DFT results

Q: What does AM05 give for Cu7 In1 (Fm-3m, no. 225)?
A: The density of states within about 0.4 eV of the Fermi energy is 0.271 states/eV per atom.

Q: What does PBEsol give for Ca1 Ge1 Pt1 (P213, no. 198)?
A: The density of states within about 0.4 eV of the Fermi energy is 0.316 states/eV per atom, the polycrystalline shear modulus in the Voigt-Reuss-Hill approximation is 8.83 GPa, the E_VRH is 25.54 GPa, the c11 is 81.42 GPa, the c12 is 79.10 GPa and the c44 is 24.15 GPa.

Q: What does r2SCAN give for Mg1 Pt2 Zr1 (Cmcm, no. 63)?
A: The density of states within about 0.4 eV of the Fermi energy is 0.522 states/eV per atom.

Q: What does N12 give for a neutral Cu-on-Bi antisite in Bi2 Cu1 Pd9 (P4/mmm, no. 123) (24 atoms/cell)?
A: The density of states within about 0.4 eV of the Fermi energy is 0.830 states/eV per atom.

Task: estimate the v2-sregTM result for a neutral vacancy on the Co sublattice (8-fold site) in Co2 Fe5 Ni1 (Pm, no. 6) (32 atoms/cell).
Answer: density of states within about 0.4 eV of the Fermi energy 0.767 states/eV per atom, spin polarization near the Fermi level -54.11 %, total magnetic moment per cell 68.26 Bohr magnetons and maximum local spin moment 2.735 Bohr magnetons

Q: What does r2SCAN give for a Ba atom occupying a Sr lattice site in ordered Sr0.5Ca0.5AuSn (P-3m1, no. 164) (site fraction 1/6) (remark: doubtful)?
A: The density of states within about 0.4 eV of the Fermi energy is 0.369 states/eV per atom.

Task: estimate the r2SCAN result for a Zr atom occupying a Sc lattice site in Cu1 Ga2 Sc1 (P4/mmm, no. 123) (site fraction 1/8).
Answer: density of states within about 0.4 eV of the Fermi energy 0.444 states/eV per atom

Q: What does r2SCAN give for Mo4CP (I422)?
A: The density of states within about 0.4 eV of the Fermi energy is 0.643 states/eV per atom and the E_mix (ref. Mo2P and Mo2C, both I4/mcm) is 121.2 meV/atom.